Computed values

Within DFT-HSE06, VMoF6 in R-3 is found to have a V/N of 14 Å³ per atom. Within r2SCAN+D3(BJ), a 2D slab of W2Mo3S5Se5 in Cm (1L nanosheet) is found to have a mean nearest-neighbor separation of 2.440 angstrom, a thickness between the outermost atoms of 3.577 angstrom, an a-axis length of 3.237 angstrom and a unit-cell edge length b of 27.98 angstrom. Palladium on the copper site (PdCu) (site 3 of 3) in Sr2Cu4Ga3Sn in P-4m2 (with 12.5% palladium) was studied in DFT-HSE06, where its electronic DOS in a window of about ±0.4 eV centered on the Fermi energy equals 0.384 states/eV per atom. Ir substituting for Pt (next to 12 Pt) in RhPt4 in R-3m (1 in 28) was studied in r2SCAN+D3(BJ)-ATM, where its ΔE_sub equals 0.3 eV. A (11-20) slab of KTaO3 in R-3 (10.9 Å thin film) was studied in r2SCAN+rVV10, where its IP equals 6.9 eV. Within DFT-r2SCAN, arsenic on the germanium site (AsGe) in MgGeO3 ilmenite (1 of 8 replaced) is found to have a net spin magnetization integrated over the cell of 0.999 μ_B and a highest spin magnetic moment among all atomic sites of 0.259 μ_B. Within optB88-vdW, a (010) slab of LaIrAl in Pnma (8.5 Å thin film) is found to have a calculated Eg of 0.0 eV. Within MACE-MPA-0 (machine-learned potential), aluminum on the germanium site (AlGe) (4-fold site) in La2AgZn4Ge3 in C222 (1 of 9 replaced) is found to have a ΔE_sub of -0.2 eV. Within DFT-HSE06, Na2InBiI6 in R3 is found to have a calculated maximum bandgap in the neighbourhood of the Fermi energy of 2.315 eV and a calculated electronic gap between occupied and empty levels of 2.315 eV. In3GaAlAsSb4 in Pm was studied in PET-OMat-S+D3(BJ) (machine-learned potential), where its E_form equals -0.1 eV atom⁻¹. IrCu6 in P-1 was studied in MACE-MPA-0 (machine-learned potential), where its V/N equals 12 Å³ per atom. Within DFT-r2SCAN, CaPbBi2As2O12 in C2 is found to have an electron effective mass m* of 0.72 m_0. A neutral Se-on-Pt antisite (next to 6 Se) in SnPt2SSe5 in P3m1 (36-atom cell, from the pure elements) was studied in HSE06+D3(BJ) (remark: doubtful: it includes the strain energy of another functional's geometry), where its defect formation energy equals 2.1 eV. Within PET-MAD-S 1.6 (machine-learned potential), RaBiO2I in Cmcm is found to have a V/N of 27 Å³ per atom. Mg3Y3Au2Ga in P-62m was studied in MACE-MPA-0 (machine-learned potential), where its E_form equals -0.6 eV atom⁻¹. ZnAlGaSe4 in Imma was studied in DFT-HSE06, where its harmonic mean of the directional hole effective masses equals 0.548 m_0 and its formation energy referenced to the Fd-3m phases of ZnGa2Se4 and ZnAl2Se4 equals 1.17 meV/atom. Sulfur on the nitrogen site (SN) in alpha-Li3N (1 of 8 replaced) was studied in DFT-r2SCAN, where its ΔE_sub equals -1.1 eV. A neutral chromium vacancy (VCr) in Ta4WCr in P4/mmm (24-site supercell, all Δμ = 0 relative to the elemental phases) was studied in r2SCAN-L (remark: doubtful: it includes the strain energy of another functional's geometry), where its defect formation energy equals 2.2 eV. Tungsten on the zirconium site (WZr) in ZrSi2 in C2/c (1 of 10 replaced) was studied in DFT (LDA) (remark: doubtful: it includes the strain energy of another functional's geometry), where its ΔE_sub equals 2.7 eV. Cs2Rb2RhO4 in Cm was studied in TASK (remark: doubtful), where its harmonic mean of the directional hole effective masses equals 4.215 m_0. Within mBEEF, lanthanum on the yttrium site (LaY) in Mg7Y3Ru in P63/mmc (1 of 12 replaced) is found to have an electronic DOS in a window of about ±0.4 eV centered on the Fermi energy of 0.615 states/eV per atom. Within DFT (LDA), a neutral gallium vacancy (VGa) (site 3 of 4) in ordered Ga0.8Al0.2Sb in Cm (30-site supercell, all Δμ = 0 relative to the elemental phases) (remark: doubtful: it includes the strain energy of another functional's geometry) is found to have a defect formation energy of 2.3 eV. Within DFT-PBEsol, a (001) slab of Pt6Cu5Sb in Immm (17.8 Å thin film) is found to have a WF of 5.2 eV. Within DFT-HSE06, Mg substituting for Li (site 3 of 4) in Li4CuCl5 in R3m (1 in 16) (remark: doubtful) is found to have a net spin magnetization integrated over the cell of 0.500 μ_B and a highest spin magnetic moment among all atomic sites of 0.050 μ_B.